{"compound": "Ge4SSeTe2", "space_group": "No. 6", "system": "-2.4% biaxial strain in the (001) plane", "method": "HSE06", "theoretical E_g [eV]": 0.3}